Simulation summary

[r²SCAN+rVV10] hydrogenated amorphous silicon carbide (SiC:H) with 42% H (modelled as Si40C44H60), reaction Si-C + CH3OH → Si-OCH3 + H-C of one molecule with one Si-C bond, at one 1.89 Å bond picked for a low product, with the attacked Si bonded to 4 C, and the leaving C to 1 H and 3 Si at angles of 84°, 113° and 116° to the bond, in the product (remark: the glass is a bond-switching model): separation between the Si under attack and the departing C = 3.32 Å, d(Si–O) between the attacked atom and the O from the molecule = 1.67 Å, O(molecule)–H(transferred) distance = 2.61 Å, d(C_leaving–H_transferred) = 1.09 Å
[r²SCAN+rVV10] amorphous silicon oxycarbide with 9% C and no H (modelled as Si42C10O64), reaction Si-C + HBr → Si-Br + H-C of one molecule with one Si-C bond, at one 1.89 Å bond picked as typical, with the attacked Si bonded to 2 O and 2 C, and the leaving C to 4 Si at angles of 82°, 112° and 120° to the bond, in the product (remark: the glass is a bond-switching model): separation between the Si under attack and the departing C = 2.97 Å, d(Si–Br) between the attacked atom and the Br from the molecule = 2.29 Å, Br(molecule)–H(transferred) distance = 2.85 Å, d(C_leaving–H_transferred) = 1.10 Å